crystal	space group	case	method	remark	substitution energy [eV]
PbSn$_{3}$Se$_{4}$	Cmmm	phosphorus dopant on a selenium site (next to 1 Pb and 5 Sn), on 1 of 16 sublattice sites	DFT-LDA	doubtful: it includes the strain energy of another functional's geometry	1.16
Y$_{2}$CoZn	Fm-3m	copper dopant on a cobalt site, on 1 of 8 sublattice sites	DFT (PBEsol)	-	-0.40
Co$_{2}$Ga$_{2}$Ge	P-3m1	tin dopant on a gallium site, on 1 of 12 sublattice sites	DFT (PBEsol)	-	0.47
Ca$_{2}$Al$_{2}$O$_{5}$ (dicalcium aluminate)	Ima2	zinc dopant on an aluminum site (6-fold site), on 1 of 8 sublattice sites	HSE06 hybrid DFT	doubtful: it includes the strain energy of another functional's geometry	6.71
Al$_{3}$N$_{2}$P	I-4m2	selenium dopant on a phosphorus site, on 1 of 9 sublattice sites	DFT (PBEsol)	-	0.08
GeSiC	P1	arsenic dopant on a germanium site (site 3 of 4), on 1 of 8 sublattice sites	r2SCAN meta-GGA	doubtful	0.53
GaAlNSb	Cc	oxygen dopant on a nitrogen site, on 1 of 8 sublattice sites	MACE-MPA-0+D3(BJ) (machine-learned potential)	-	-3.11
InAlB$_{4}$N$_{6}$	P3m1	zinc dopant on an aluminum site, on 1 of 4 sublattice sites	HSE06 hybrid DFT	doubtful: it includes the strain energy of another functional's geometry	3.87